* ScZrTi (space group P6̄m2): r2SCAN unscreened Drude plasma frequency ħω_p 3.35 eV, lowest of the three principal unscreened plasma energies 2.96 eV, lowest plasmon excitation energy 6.86 eV, total solar absorptance of an opaque surface 43 %, luminous transmittance T_lum for a 10 nm thin film 19 %, hyperbolic spectral bandwidth Δ(ħω) 0.00 eV
* LaScGa₂Al₂ (space group P3̄m1): r2SCAN unscreened Drude plasma frequency ħω_p 3.64 eV, lowest of the three principal unscreened plasma energies 3.56 eV, lowest plasmon excitation energy 13.82 eV, Q_LSP (−ε′/ε″) at 633 nm 0.07, total solar absorptance of an opaque surface 42 %, luminous transmittance T_lum for a 10 nm thin film 22 %
* HfZrP (space group Pnma): r2SCAN unscreened Drude plasma frequency ħω_p 3.02 eV, lowest of the three principal unscreened plasma energies 2.26 eV, lowest plasmon excitation energy 18.88 eV, total solar absorptance of an opaque surface 47 %, luminous transmittance T_lum for a 10 nm thin film 25 %, hyperbolic spectral bandwidth Δ(ħω) 0.00 eV
* Ti4FeCo5 (space group P4/mmm): r2SCAN unscreened Drude plasma frequency ħω_p 3.83 eV, lowest plasmon excitation energy 15.90 eV, total solar absorptance of an opaque surface 47 %, luminous transmittance T_lum for a 10 nm thin film 19 %, hyperbolic spectral bandwidth Δ(ħω) 0.00 eV, mean interband ε″ (800–2500 nm) 22
* La₃SiSb (space group Cmmm): r2SCAN+rVV10 unscreened Drude plasma frequency ħω_p 1.78 eV, lowest of the three principal unscreened plasma energies 1.08 eV, lowest plasmon excitation energy 13.20 eV, total solar absorptance of an opaque surface 51 %, luminous transmittance T_lum for a 10 nm thin film 26 %, hyperbolic spectral bandwidth Δ(ħω) 0.00 eV
* SrCaAgAu (space group Amm2): r2SCAN unscreened Drude plasma frequency ħω_p 4.44 eV, lowest of the three principal unscreened plasma energies 3.86 eV, lowest plasmon excitation energy 7.97 eV, Q_LSP (−ε′/ε″) at 633 nm 0.46, total solar absorptance of an opaque surface 37 %, luminous transmittance T_lum for a 10 nm thin film 43 %
* Zr₂Pd₉Zn (space group P4/mmm): r2SCAN unscreened Drude plasma frequency ħω_p 3.61 eV, lowest of the three principal unscreened plasma energies 2.51 eV, lowest plasmon excitation energy 9.25 eV, total solar absorptance of an opaque surface 44 %, luminous transmittance T_lum for a 10 nm thin film 10 %, hyperbolic spectral bandwidth Δ(ħω) 0.00 eV
* YPdAl (space group Pbcm): r2SCAN unscreened Drude plasma frequency ħω_p 3.37 eV, lowest of the three principal unscreened plasma energies 3.09 eV, lowest plasmon excitation energy 13.94 eV, Q_LSP (−ε′/ε″) at 633 nm 0.49, total solar absorptance of an opaque surface 39 %, luminous transmittance T_lum for a 10 nm thin film 36 %